First-principles data

Q: What does DFT (r2SCAN) give for Cu substituting for Si at the Σ13 (510)[001] symmetric tilt grain boundary in diamond-cubic Si (substituting for Si 0.3 Å from the boundary plane, charge 0, one solute atom per 1.51 nm²) (remark: not checked against measurements)?
A: The segregation energy relative to a substitutional site in bulk Si (negative = favorable segregation) is -0.55 eV.